crystal & space group & theory & remark & ΔH_mix relative to Cd3ZnS4 (R3m) and Cd3MgS4 (R3m) [meV atom⁻¹] \\
\hline
Cd6MgS8Zn & No. 6 & HSE06 & doubtful: it includes the strain energy of another functional's geometry & 0.070 \\